{"formula": "adsorbed SiCl3N(C(CH3)(NCH(CH3)2))(CH(CH3)2) on CoSi(100) (Co/Si termination)", "xc": "detailed balance with unit sticking on optB88-vdW//rev-vdW-DF2", "remark": "the same calculation in rev-vdW-DF2 missed its lab check on binding energies; a lower, chelated state may have been missed", "log10 of the desorption rate constant in s⁻¹ at 200 °C": 7.5, "log10 of the desorption rate constant in s⁻¹ at 300 °C": 9.4, "log10 of the desorption rate constant in s⁻¹ at 400 °C": 10.7}
{"formula": "gas-phase dissociation GaMe2(OMe)⁺ → GaMe2⁺ + OCH3", "xc": "ωB97M-V//ωB97X-D3(BJ)", "remark": "not checked against measurements", "E_diss at 0 K [eV]": 1.10}
{"formula": "V_O near the a-HfO2/a-InGaZnO4 interface", "case": "1.5 Å into the amorphous HfO2 from interface 2, total charge 0, reaction: the O vacancy + H2 → 2 H on its cations", "xc": "RPBE", "remark": "one path at one site in one model; not checked against measurements", "transition-state energy, ETS, with the bare neutral site and H2 in the gas phase as the energy zero [eV]": 1.64, "energy of the final state with respect to the neutral site plus free H2 [eV]": 0.77}
{"formula": "gaseous TaOBr", "case": "name: bromooxotantalum", "xc": "r2SCAN-D4//ωB97X-D3(BJ)", "remark": "not checked against measurements", "VDE of the anion [eV]": 1.88}
{"formula": "beta-Si3N4", "sg": "P63/m", "case": "Al on Si's site, net spin 1 μB at charge 0 and 0 μB at charge -1", "xc": "hybrid DFT (HSE06)", "remark": "from an extrapolated curve; such values missed their lab check", "structural relaxation energy of the q = 0 state from the atomic positions of the q = -1 state [eV]": 0.71, "Huang–Rhys S of the final charge state 0 after a vertical transition at the geometry of charge state -1": 10}
{"formula": "a Si dangling bond (backed by three C) with added H near the interface of SiO2 on the polar faces of 4H-SiC (model 3)", "case": "0.7 Å into the 4H-SiC from interface 1, the Si face, (0001), of 4H-SiC against SiO2", "xc": "HISS", "remark": "one site in one model; shallow levels aren't counted; a lower structure may be missing", "stable charge state across the 4H-SiC band gap [e]": 0.00}
{"formula": "thermal ALD of MoSi2 on Si-terminated tetragonal MoSi2(112) from MoCl5, then SiH3Cl", "case": "doses: 10 Pa for 2 s then 100 Pa for 10 s, with 5 s purges", "xc": "a mean-field microkinetic model on optB88-vdW//rev-vdW-DF2 (worse than guessing on published processes)", "remark": "this model missed its lab check; some by-products' volatility is assumed; saturation is unsure, as dense layers rebuild the surface; etching; that may be false, as this functional puts deposition too far uphill; the amount may depend on the film's assumed reach", "net growth per cycle of molybdenum at a deposition temperature of 300 °C [atoms/nm²]": -5.0, "net growth per cycle of silicon at a deposition temperature of 300 °C [atoms/nm²]": -10, "net growth per cycle of molybdenum at a deposition temperature of 400 °C [atoms/nm²]": -5.0, "net growth per cycle of silicon at a deposition temperature of 400 °C [atoms/nm²]": -10}
{"formula": "the gas-phase dissociation SnI3 → SnI2 + I", "xc": "CCSD(T)//ωB97X-D3(BJ)", "remark": "not checked against measurements", "BDE at 0 K [eV]": 0.95}
{"formula": "HF adsorbed on Si(110), with one H on each top Si atom", "case": "coverage 0.80 per nm², intact", "xc": "HSE06-D3//r2SCAN+rVV10", "remark": "not checked against measurements", "adsorption energy (negative if bound) [eV]": -0.13}
{"formula": "h-BN-like AlN with 8.33% Sc substitution on the cation sublattice, layers constrained to be planar", "case": "clamped to the wurtzite phase's (0001) plane at +3% biaxial strain, one quasi-random Al44Sc4N48 cell", "xc": "DFT (PBEsol)", "remark": "not checked against measurements", "lattice parameter a [angstrom]": 3.245, "cell parameter c [angstrom]": 4.278}
{"formula": "gas-phase dissociative ionization e⁻ + n-C4F9 → CF3CF2CF2CF⁺ (rearranged) + F + 2 e⁻", "case": "parent molecule: nonafluorobutyl radical", "xc": "r2SCAN-D4//ωB97X-D3(BJ)", "remark": "not checked against measurements", "thermodynamic energy threshold E_thr at 0 K [eV]": 14.02}
{"formula": "decomposition of surface-bound MoO2Cl2 to surface-bound MoO2Cl and Cl on Mo(110) with 14.3 coadsorbed Zn atoms per nm²", "case": "1.12 nm² cell", "xc": "harmonic transition-state theory on RPBE//rev-vdW-DF2", "remark": "may be too fast, as any rise to the separated fragments isn't counted", "log₁₀ of the forward rate constant kf (s⁻¹) at 200 °C": 11.2, "log₁₀ of the forward rate constant kf (s⁻¹) at 300 °C": 11.5, "log₁₀ of the forward rate constant kf (s⁻¹) at 400 °C": 11.7, "log10 of the reactive sticking coefficient at 300 °C": -6.2}
{"formula": "gas-phase dissociation TiCl2(NEtMe) → TiCl(NEtMe) + Cl", "xc": "ωB97M-V//ωB97X-D3(BJ)", "remark": "not checked against measurements", "BDE at 0 K [eV]": 4.81}
{"formula": "a single Rh adatom on bare MgO(100)", "xc": "r2SCAN+rVV10", "remark": "this method missed its lab check on metal adatoms", "E_ads (vs. isolated atom, negative = bound) [eV]": -1.516}
{"formula": "dissociation of adsorbed SiHCl2 into SiCl2* and H* on Si-terminated TaSi2(10-12)", "xc": "harmonic transition-state theory on optB88-vdW//rev-vdW-DF2", "remark": "the same calculation in rev-vdW-DF2 missed its lab check on barriers", "log₁₀ of the forward rate constant kf (s⁻¹) at 200 °C": 11.4, "log₁₀ of the forward rate constant kf (s⁻¹) at 300 °C": 11.7, "log₁₀ of the forward rate constant kf (s⁻¹) at 400 °C": 11.9, "log10 of the reverse reaction rate per site in s⁻¹ at unit coverages and 300 °C": 10.5}
{"formula": "amorphous multicomponent oxide with In, Ga and Zn cations in a mole ratio of 1:1:4", "case": "O vacancy (charge +1; the missing O was bonded to 1 In and 3 Zn; nearest metals Zn at 1.7 Å, Zn at 1.9 Å, In at 2.1 Å, Zn at 2.5 Å and Ga at 3.6 Å)", "xc": "LAK on r2SCAN geometries", "remark": "not checked against measurements; a learned potential made the glass; it may ionize in a larger cell; this form is never the stable one in HSE06", "square root of the second central moment of the full EPR spectrum due to In, Ga and H hyperfine interactions [mT]": 33.3, "rms width of the whole ESR spectrum from In, Ga and H hyperfine coupling with the dominant nucleus omitted [mT]": 3.5, "PR_spin (fraction of cell, ≈160 atoms)": 0.084}
{"formula": "aqueous cleavage of the Si-O bond of Si(OH)2-O in the ring Si(OH)2O(Si(OH)2O)3 (a cluster model of SiO2) by HF", "case": "3 further explicit waters, etchant at 1 mol/L, associative path", "xc": "LC-ωPBE-D3(BJ)/SMD//B3LYP-D4", "remark": "this method missed its lab check", "Gibbs free energy of association of the separated reactants into the reactant complex at 25 °C [kJ mol⁻¹]": 9.0, "free energy of TS1 (Si–F formation with H transfer) relative to the isolated reactants at 25 °C [kJ mol⁻¹]": 55.5, "relative free energy ΔG of the adduct IM1 at 25 °C (separated reactants taken as zero) [kJ mol⁻¹]": 16.8, "G(INT2, adduct) − G(separated reactants) at 25 °C [kJ mol⁻¹]": 36.4, "G(INT3, adduct) − G(separated reactants) at 25 °C [kJ mol⁻¹]": 29.1, "free energy of the Si–O bond-breaking transition state TS4 relative to the isolated reactants at 25 °C [kJ mol⁻¹]": 34.0}
{"formula": "bare Ru(0001)", "case": "reaction OMe* + H* → MeOH (ligand's removal by adsorbed hydrogen; following MeOH → OMe* + H*), 1.01 nm² cell", "xc": "RPBE//r2SCAN+rVV10", "remark": "not checked against measurements", "Ea [eV]": 1.30, "ΔE‡_rev (adsorbed products) [eV]": 0.85, "energetic span δE, max(Ej − Ei) with state j after state i, desorption included [eV]": 1.30}
{"formula": "bare Mo(110) vs. AlN(0001) with every outermost Al atom capped, NH2:NH3 = 3:1", "case": "initial uptake of dicarbonyl(methylcyclopentadienyl)(nitrosyl)molybdenum with no inhibitor, precursor at 10 Pa", "xc": "transition-state theory on r2SCAN+rVV10 (no better than guessing on published processes)", "remark": "this method missed its lab check on sticking probabilities; first steps on ideal surfaces, not a film's selectivity; this approach missed its lab check on selectivity; uptake on Mo(110) may be too high", "log10[uptake rate on Mo(110) / uptake rate on AlN] at 150 °C": 17.9, "log10[uptake rate on Mo(110) / uptake rate on AlN] at 250 °C": 15.5, "log10[uptake rate on Mo(110) / uptake rate on AlN] at 350 °C": 13.8}
{"formula": "gas-phase dissociative ionization e⁻ + TiMeF2 → TiMeF⁺ + F + 2 e⁻", "xc": "CCSD(T)//ωB97X-D3(BJ)", "remark": "not checked against measurements", "thermodynamic energy threshold E_thr at 0 K [eV]": 13.86}
{"formula": "gas-phase dissociation GaH(OtBu) → Ga(OtBu) + H", "xc": "r2SCAN-D4//ωB97X-D3(BJ)", "remark": "not checked against measurements", "BDE at 0 K [eV]": 1.21}
{"formula": "clean (010)-oriented NiSi surface (Pnma convention, b shorter than a and c)", "case": "C atom (bonded to 2 H, C and Ga, and to Ni of the surface) of intact adsorbed GaEt3, coverage 0.89 per nm²", "xc": "RPBE ΔSCF on r2SCAN+rVV10 geometries", "remark": "its lab check passed, but had no case like this; the thin slab distorts; the surface is metastable, as it has a lower form; partly dissociated, with a bond stretched by over 18%; at best metastable, as a reacted form is lower", "Fermi-referenced C 1s XPS binding energy calibrated to a single measured peak [eV]": 283.52}
{"formula": "ordered InAs0.25P0.75", "sg": "P-43m", "case": "hydrogen-for-phosphorus substitution, an ordered alloy", "xc": "DD-RSH-CAM", "shortest H–In bond length, q = 0 [angstrom]": 1.98, "H dopant offset from the lattice site at q = 0 [angstrom]": 1.33}
{"formula": "3R-molybdenum disulfide", "case": "interstitial chromium", "xc": "r2SCAN+rVV10", "remark": "a lower state may be missing", "unpaired electron number in the q = +2 state": 4, "unpaired electron number in the q = +1 state": 5, "unpaired electron number in the q = 0 state": 4, "on-site magnetic moment of Cr in the +2 charge state, integrated over the PAW sphere [μB]": 3.18, "on-site magnetic moment of Cr in the +1 charge state, integrated over the PAW sphere [μB]": 3.43, "on-site magnetic moment of Cr in the 0 charge state, integrated over the PAW sphere [μB]": 3.40}
{"formula": "hydrogen interstitial (H_i) in a-In-Ga-Zn-O with In:Ga:Zn = 2:2:1", "case": "mean over samples", "xc": "HSE06 (relaxed in HSE06)", "remark": "a learned potential made the glass; the activation energy is too high, to judge by measurements", "long-range diffusion barrier relative to the most stable site, q = +1 [eV]": 1.36}
{"formula": "gaseous MoBr2(CO)3", "case": "name: dibromotricarbonylmolybdenum", "xc": "ωB97M-V//ωB97X-D3(BJ)", "remark": "a ground state's spin is unsure", "energy of the relaxed cation relative to the cation at the neutral geometry [eV]": -0.62, "ΔE_relax (anion, neutral geometry → anion geometry) [eV]": -0.77}
{"formula": "gaseous tris(acetylacetonato)iridium (Ir(acac)3)", "case": "C atom (bonded to O and 2 C; one of 6 alike), isolated molecule", "xc": "r2SCAN on r2SCAN+rVV10 geometries", "ground-state QTAIM charge of C [e]": 0.73, "C Bader charge (core-hole state, incl. hole charge) [e]": -0.40}
{"formula": "clean W(110)", "case": "reaction Hf(NMe2)4 → C8H23HfN4* + H* (by C-H scission; Hf(NMe2)4 = tetrakis(dimethylamido)hafnium) at a full inhibitor layer of C6H6 (bound by C6H6 → C6H5* + ½ H2; 2.7 per nm²), less one molecule per cell,, 1.48 nm² cell, gas at 10 Pa", "xc": "transition-state theory on optB88-vdW//r2SCAN+rVV10", "remark": "not checked against measurements; assumes that the H is carried off; with estimated vibrations", "log10(net TOF / s⁻¹) at 150 °C, without competing reactions": 1.8, "log10(net TOF / s⁻¹) at 250 °C, without competing reactions": 0.1, "log10(net TOF / s⁻¹) at 350 °C, without competing reactions": -1.0}
{"formula": "amorphous SiO2 surface bearing 4.1 OH groups per nm²", "case": "reaction O-H* + Ta(NMe2)5 → O-Ta(NMe2)4* + HNMe2 (Ta(NMe2)5 = pentakis(dimethylamido)tantalum) at a full inhibitor layer of (dimethylamino)trimethylsilane (bound by SiMe3(NMe2) + H* → SiC3H9* + C2H7N; 2.8 per nm²), 1.45 nm² cell, gas at 10 Pa", "xc": "transition-state theory on r2SCAN+rVV10", "remark": "not checked against measurements; a higher saddle may lie on the way; one patch of a glass that a learned potential made; the slab has a lower form; with estimated vibrations", "kB T² d ln k/dT for the reaction from the adsorbed state at 250 °C [eV]": 3.01, "log10 of the forward prefactor in s⁻¹ at 250 °C, with the adsorbed state as the initial state": 12.7, "log10 k_fwd (k_fwd in s⁻¹, adsorbed reactant) at 250 °C": -16.3, "log10 of the reactive sticking coefficient at 250 °C": -33.4}
{"formula": "hydroxylated α-Al2O3(0001), with 15.3 bridging OH per nm²", "case": "band of the bend of OH bonded to two Al (the 2nd highest in wavenumber of 4 such; 2 modes per cell) at the reacting site before the step O-H* + SiMe3Cl → O-SiMe3* + HCl, 1.4 nm² cell", "xc": "r2SCAN+rVV10", "remark": "not checked against measurements", "IIR per cell (E ⊥ surface) [km/mol]": 17}
{"formula": "gas-phase negative ion formation via e⁻ + AsOCl3 → AsOCl2⁻ + Cl", "xc": "ωB97M-V//ωB97X-D3(BJ)", "remark": "not checked against measurements", "thermodynamic energy threshold E_thr at 0 K [eV]": -1.43}
{"formula": "ligand dissociation step Mo(cyclo[CCHCHCHCH])(ad) → cyclo[CCHCHCHCH](ad) + Mo(ad) on the Si-terminated (110) facet of Mo3Si", "xc": "rev-vdW-DF2", "remark": "this method missed its lab check; a much lower path may exist", "barrier height from the adsorbed reactant to the transition state [eV]": 2.49}